First-principles data

When Mn9Fe in C2/m is calculated with r2SCAN, the shear modulus is 50 GPa and the Young's modulus (Y) is 124 GPa.
We ran r2SCAN+U on Li4Pb3Ni3Nb2O16 in C2/m and found that its shear modulus is 61 GPa and its Young's modulus (Y) is 157 GPa.
We ran r2SCAN+U on BeMnFeO4 in Pnma and found that its shear modulus is 93 GPa and its Young's modulus (Y) is 240 GPa.
When Rb2Sr2Au3Bi in R-3m is calculated with r2SCAN+rVV10, the shear modulus is 16 GPa and the Young's modulus (Y) is 40 GPa.
When Fe3O2F5 in P2_1/c is calculated with r2SCAN+U, the shear modulus is 41 GPa and the Young's modulus (Y) is 108 GPa.
We ran PBEsol on Be2As2O7 in P-1 and found that its shear modulus is 119 GPa and its Young's modulus (Y) is 292 GPa.
We ran r2SCAN on Cs2TeI4Cl2 in C2/m and found that its shear modulus is 5 GPa and its Young's modulus (Y) is 12 GPa.
When YNiSi in P-6m2 is calculated with PBEsol, the shear modulus is 44 GPa and the Young's modulus (Y) is 115 GPa.
We ran r2SCAN+U on Cu2SiO4 in I41/amd and found that its shear modulus is 62 GPa and its Young's modulus (Y) is 158 GPa.
We ran r2SCAN+U on NaMnAlO3 in R3m and found that its shear modulus is 68 GPa and its Young's modulus (Y) is 173 GPa.
When Pb2Mo2O(P2O7)2 in P-1 is calculated with r2SCAN+U, the shear modulus is 19 GPa and the Young's modulus (Y) is 49 GPa.
We ran r2SCAN+rVV10 on Cs4Cu3AuTe14Se2 in P1 and found that its shear modulus is 11 GPa and its Young's modulus (Y) is 28 GPa.
When LiCr4GaC2 in Pmma is calculated with r2SCAN, the shear modulus is 93 GPa and the Young's modulus (Y) is 218 GPa.
We ran r2SCAN+U on lithium manganese oxide in P4_332 and found that its shear modulus is 68 GPa and its Young's modulus (Y) is 172 GPa. Measurements on LiMn2O4 (phase not stated) find a Young's modulus of 95.73 GPa (polycrystal, highly (111)-oriented wafer).
When Cs4AgI3 in Im-3m is calculated with r2SCAN, the shear modulus is 7 GPa and the Young's modulus (Y) is 18 GPa.
When chromium(II) orthosilicate in P4_2/mcm is calculated with r2SCAN+U, the shear modulus is 49 GPa and the Young's modulus (Y) is 128 GPa.